Computed values

Within r2SCAN+rVV10, CdZn3Se4 in Amm2 (at 300 K) is found to have a κL,a of 7.4 W/m-K, a lattice thermal conductivity along the b axis of 6.6 W/m-K and a phonon thermal conductivity parallel to c of 6.4 W/m-K.

Within r2SCAN+rVV10, CrTeSe4 in C2/m (at 300 K) is found to have a lattice heat conductivity of 8.6 W/m-K, a lattice contribution to thermal conductivity in the isotopically pure limit of 8.8 W/m-K, a lattice thermal conductivity including grain-boundary scattering (100 nm grains) of 5.3 W/m-K, a lattice thermal diffusivity of 5.3 mm²/s, a volumetric heat capacity at constant volume of 1.63 MJ/(m³ K) and an anharmonic linewidth/frequency (heat-capacity-weighted, %) of 0.99.

Within r2SCAN+U, MgCo2SbO6 in #146 (calculated at 300 K) is found to have a κL,a of 16 W/m-K, a lattice thermal conductivity along the b axis of 16 W/m-K and a phonon thermal conductivity parallel to c of 11 W/m-K.

Within DFT (r2SCAN), La4Bi2O9 in P1 (at 300 K) is found to have a lattice heat conductivity of 1.3 W/m-K, a lattice contribution to thermal conductivity in the isotopically pure limit of 1.3 W/m-K, a lattice thermal conductivity including grain-boundary scattering (100 nm grains) of 1.1 W/m-K, a lattice thermal diffusivity of 0.74 mm²/s, a volumetric heat capacity at constant volume of 1.79 MJ/(m³ K) and an anharmonic linewidth/frequency (heat-capacity-weighted, %) of 5.5.

Within r2SCAN+U, Co2Mn3O8 in #31 (calculated at 600 K) is found to have a lattice heat conductivity of 8.2 W/m-K, a lattice contribution to thermal conductivity in the isotopically pure limit of 8.3 W/m-K, a lattice thermal conductivity including grain-boundary scattering (100 nm grains) of 5.8 W/m-K, a lattice thermal diffusivity of 2.2 mm²/s, a volumetric heat capacity at constant volume of 3.73 MJ/(m³ K) and an anharmonic linewidth/frequency (heat-capacity-weighted, %) of 1.9.

MgFeInO4 in #74 (calculated at 300 K) was studied in r2SCAN+U, where its κL,a equals 19 W/m-K, its lattice thermal conductivity along the b axis equals 21 W/m-K and its phonon thermal conductivity parallel to c equals 19 W/m-K.

AgNiAlF6 in #163 (calculated at 300 K) was studied in r2SCAN+U, where its κL,a equals 2.7 W/m-K, its lattice thermal conductivity along the b axis equals 2.7 W/m-K and its phonon thermal conductivity parallel to c equals 1.1 W/m-K.

Ba3MgGe2 in #72 (calculated at 300 K) was studied in DFT (r2SCAN), where its lattice heat conductivity equals 1.2 W/m-K, its lattice contribution to thermal conductivity in the isotopically pure limit equals 1.2 W/m-K, its lattice thermal conductivity including grain-boundary scattering (100 nm grains) equals 0.83 W/m-K, its lattice thermal diffusivity equals 1.0 mm²/s, its volumetric heat capacity at constant volume equals 1.15 MJ/(m³ K) and its anharmonic linewidth/frequency (heat-capacity-weighted, %) equals 2.9.